DFT (r2SCAN) run on Rb2Mg3HgF12 in R-3m finished: net moment = 0.11 μB/atom